transition-state theory on optB88-vdW//r2SCAN+rVV10 gives the reaction C5H7O2* + H2 → Hacac + H* at a full inhibitor layer of acetylacetone (enol) (bound by Hacac + OH* → C5H7O2* + H2O; 2.8 per nm²) on native copper oxide modeled as Cu$_{2}$O(100) with 5.6 bridging OH nm⁻² (10 Pa gas pressure, 1.43 nm² cell) (remark: r2SCAN+rVV10 missed its lab check on layers' densities and losses) an E$_{A}$ (Arrhenius) for volatile product desorption at 250 °C of 0.64 eV and a log10 of the rate coefficient for desorption of the gaseous product in s⁻¹ at 250 °C of 11.5.
transition-state theory on HSE06-D3(BJ)//r2SCAN+rVV10 predicts that the reaction [C4H9O3P]H* + Hf(NMe2)4 → [C4H9O3P]Hf(NMe2)3* + HNMe2 (Hf(NMe2)4 = tetrakis(dimethylamido)hafnium) at a full inhibitor layer of butylphosphonic acid (bound by BuPO3H2 + OH* → PC4H10O3* + H2O; 5.4 per nm²) on a-Al$_{2}$O$_{3}$ (7.2 OH/nm²) (10 Pa gas pressure, 1.11 nm² cell) (remark: not checked against measurements; a chelated product may be lower; a product has no bond to the surface, and might desorb; one patch of a glass that a learned potential made; other bonds change too; the reference layer relaxed to a lower form; the slab has a lower form; with estimated vibrations) has an E$_{A}$ (Arrhenius) for volatile product desorption at 250 °C of 0.52 eV and a log10 of the rate coefficient for desorption of the gaseous product in s⁻¹ at 250 °C of 11.8.
transition-state theory on optB88-vdW//r2SCAN+rVV10 gives the reaction N-H* + MoCl5 → N-MoCl4* + HCl at a full inhibitor layer of acetic acid (bound by AcOH + NH2* → C2H3O2* + NH3; 4.3 per nm²), less one molecule per cell, on amorphous Si3N4 with 4.3 NH2 and 4.3 NH per nm² (1.16 nm² cell, gas at 10 Pa) (remark: not checked against measurements; its edge-sharing tetrahedra may be unusually reactive; one patch of a glass that a learned potential made; the by-product is still bonded; the slab has a lower form; with estimated vibrations) an E$_{A}$ (Arrhenius) for volatile product desorption at 400 °C of 0.48 eV and a log10 of the rate coefficient for desorption of the gaseous product in s⁻¹ at 400 °C of 12.5.
transition-state theory on ωB97M-V//r2SCAN+rVV10 gives the reaction [CHO2]* + HfCl4 → Cl* + [CHO2]HfCl3 at a full inhibitor layer of HCOOH (bound by HCOOH + OH* → CHO2* + H2O; 4.1 per nm²) on amorphous SiO2 with 4.1 OH per nm² (1.45 nm² cell, gas at 10 Pa) (remark: not checked against measurements; one patch of a glass that a learned potential made; the slab has a lower form; with estimated vibrations) an E$_{A}$ (Arrhenius) for volatile product desorption at 250 °C of 1.03 eV and a log10 of the rate coefficient for desorption of the gaseous product in s⁻¹ at 250 °C of 9.1.
transition-state theory on r2SCAN+rVV10 predicts that the reaction CH3S* + H2 → MeSH + H* at a full inhibitor layer of methanethiol (bound by MeSH → CH3S* + ½ H2; 6.1 per nm²) on clean Cu(111) (10 Pa gas pressure, 1.48 nm² cell) (remark: this method missed its lab check on layers' densities and losses) has an E$_{A}$ (Arrhenius) for volatile product desorption at 250 °C of 0.56 eV, a log10(ν$_{des}$ / s⁻¹) of the gaseous product at 250 °C of 16.4 and a log10 of the rate coefficient for desorption of the gaseous product in s⁻¹ at 250 °C of 10.9.
transition-state theory on optB88-vdW//r2SCAN+rVV10 predicts that the reaction C4H9S* + H2 → BuSH + H* at a full inhibitor layer of butanethiol (bound by BuSH → C4H9S* + ½ H2; 5.6 per nm²) on clean (100) surface of TiN (10 Pa gas pressure, 1.78 nm² cell) (remark: r2SCAN+rVV10 missed its lab check on layers' densities and losses; with estimated vibrations) has an E$_{A}$ (Arrhenius) for volatile product desorption at 250 °C of 0.89 eV and a log10 of the rate coefficient for desorption of the gaseous product in s⁻¹ at 250 °C of 10.3.
transition-state theory on rev-vdW-DF2//r2SCAN+rVV10 gives the reaction Cl* + aniline → NHPh* + HCl on Si(100)-(2×1), with one Cl on each dimer atom (1.18 nm² cell, gas at 10 Pa) (remark: not checked against measurements) an E$_{A}$ (Arrhenius) for volatile product desorption at 250 °C of 0.11 eV and a log10 of the rate coefficient for desorption of the gaseous product in s⁻¹ at 250 °C of 12.4.
transition-state theory on ωB97M-V//r2SCAN+rVV10 predicts that the reaction O-H* + HfCl4 → O-HfCl3* + HCl on a-HfO$_{2}$ (6.7 OH/nm²) (10 Pa gas pressure, 1.19 nm² cell) (remark: not checked against measurements; one patch of a glass that a learned potential made) has an E$_{A}$ (Arrhenius) for volatile product desorption at 250 °C of 0.19 eV and a log10 of the rate coefficient for desorption of the gaseous product in s⁻¹ at 250 °C of 12.4.
transition-state theory on optB88-vdW//r2SCAN+rVV10 gives the reaction C4H12NOSi* + H2O → C4H13NOSi + OH* at a full inhibitor layer of bis(dimethylamino)dimethylsilane (bound by SiMe2(NMe2)2 + H* → SiC4H12N* + C2H7N; 2.3 per nm²) on hydroxylated m-ZrO$_{2}$(-111) with 4.5 × 10¹⁴ bridging OH/cm² (10 Pa gas pressure, 1.33 nm² cell) (remark: r2SCAN+rVV10 missed its lab check on layers' densities and losses) an E$_{A}$ (Arrhenius) for volatile product desorption at 250 °C of 1.43 eV and a log10 of the rate coefficient for desorption of the gaseous product in s⁻¹ at 250 °C of 4.2.
transition-state theory on r2SCAN+rVV10 gives the reaction O-H* + Mo(NtBu)2(NMe2)2 → O-Mo(NtBu)2(NMe2)* + HNMe2 (Mo(NtBu)2(NMe2)2 = bis(tert-butylimido)bis(dimethylamido)molybdenum) on a-Ta$_{2}$O$_{5}$ (4.7 OH/nm²) (10 Pa gas pressure, 1.27 nm² cell) (remark: not checked against measurements; a lower, reacted state exists; an upper limit; one patch of a glass that a learned potential made; the slab has a lower form) an E$_{A}$ (Arrhenius) for volatile product desorption at 250 °C of 0.86 eV, a log10(ν$_{des}$ / s⁻¹) of the gaseous product at 250 °C of 18.4 and a log10 of the rate coefficient for desorption of the gaseous product in s⁻¹ at 250 °C of 10.1.
transition-state theory on optB88-vdW//r2SCAN+rVV10 predicts that the reaction [C2F3O2]* + Ru(tmm)(CO)3 → [C2F3O2]Ru(tmm)(CO)2* + CO (Ru(tmm)(CO)3 = tricarbonyl(trimethylenemethane)ruthenium) at a full inhibitor layer of CF3COOH (bound by CF3COOH → C2O2F3* + ½ H2; 6.3 per nm²) on clean Ru(0001) (10 Pa gas pressure, 1.57 nm² cell) (remark: not checked against measurements; with estimated vibrations) has an E$_{A}$ (Arrhenius) for volatile product desorption at 250 °C of 0.22 eV and a log10 of the rate coefficient for desorption of the gaseous product in s⁻¹ at 250 °C of 12.5.
transition-state theory on r2SCAN+rVV10 predicts that the reaction OH* + aniline → NHPh* + H2O on hydroxylated hexagonal La$_{2}$O$_{3}$(0001) (10.0 OH/nm²) (10 Pa gas pressure, 1.20 nm² cell) (remark: not checked against measurements; the slab has a lower form; the surface has many forms, and lower ones may exist) has an E$_{A}$ (Arrhenius) for volatile product desorption at 250 °C of 1.34 eV, a log10(ν$_{des}$ / s⁻¹) of the gaseous product at 250 °C of 16.8 and a log10 of the rate coefficient for desorption of the gaseous product in s⁻¹ at 250 °C of 4.0.
transition-state theory on HSE06-D3(BJ)//r2SCAN+rVV10 predicts that the reaction O-H* + Ru(EtCp)2 → O-Ru(EtCp)* + EtCpH (Ru(EtCp)2 = bis(ethylcyclopentadienyl)ruthenium) at a full inhibitor layer of bis(dimethylamino)dimethylsilane (bound by SiMe2(NMe2)2 + H* → SiC4H12N* + C2H7N; 2.0 per nm²) on a-TiO$_{2}$ (4.1 OH/nm²) (10 Pa gas pressure, 1.46 nm² cell) (remark: not checked against measurements; one patch of a glass that a learned potential made; with estimated vibrations) has an E$_{A}$ (Arrhenius) for volatile product desorption at 250 °C of 0.58 eV and a log10 of the rate coefficient for desorption of the gaseous product in s⁻¹ at 250 °C of 12.7.
transition-state theory on optB88-vdW//r2SCAN+rVV10 predicts that the reaction [C2H5O]* + MoCl5 → Cl* + [C2H5O]MoCl4 at a full inhibitor layer of ethanol (bound by EtOH → C2H5O* + ½ H2; 6.7 per nm²) on clean W(110) (10 Pa gas pressure, 1.48 nm² cell) (remark: not checked against measurements; each molecule is taken to wait as the bound ion; other bonds change too; the separated products may be too high; with estimated vibrations) has an E$_{A}$ (Arrhenius) for volatile product desorption at 400 °C of 1.28 eV and a log10 of the rate coefficient for desorption of the gaseous product in s⁻¹ at 400 °C of 10.6.
transition-state theory on ωB97M-V//r2SCAN+rVV10 gives the reaction OH* + BuSH → SBu* + H2O (BuSH = butanethiol) on GaN(0001) surface terminated by OH on three quarters of the top Ga and by H$_{2}$O on the remaining quarter (10 Pa gas pressure, 1.05 nm² cell) (remark: not checked against measurements; other bonds change too; the polar slab has an unscreened field; the slab has a lower form) an E$_{A}$ (Arrhenius) for volatile product desorption at 250 °C of 0.39 eV and a log10 of the rate coefficient for desorption of the gaseous product in s⁻¹ at 250 °C of 12.9.
transition-state theory on ωB97M-V//r2SCAN+rVV10 gives the reaction OH* + aniline → NHPh* + H2O on Si0.5Ge0.5(100), with OH on each dimer's Si and H on its Ge, on alternate sides of the row (10 Pa gas pressure, 1.22 nm² cell) (remark: not checked against measurements; one random arrangement of the alloy; with estimated vibrations) an E$_{A}$ (Arrhenius) for volatile product desorption at 250 °C of 0.55 eV and a log10 of the rate coefficient for desorption of the gaseous product in s⁻¹ at 250 °C of 11.1.